Simulation summary

| Crystal | Symmetry | Functional | Result |
|---|---|---|---|
| Al2AsN | Cm | HSE | median energy of optical transitions 5.855 eV |
| B2CS | I-42d | rMGGAC | median energy of optical transitions 8.252 eV |
| RbTl2NbSe4 | I-42m | HSE | median energy of optical transitions 5.068 eV |
| Li2HfTiRh2Pb2 | P-4m2 | r²SCAN | median energy of optical transitions 2.868 eV; ΔH_mix relative to LiHfRhPb (F-43m) and LiTiRhPb (F-43m) 1.753 meV/atom |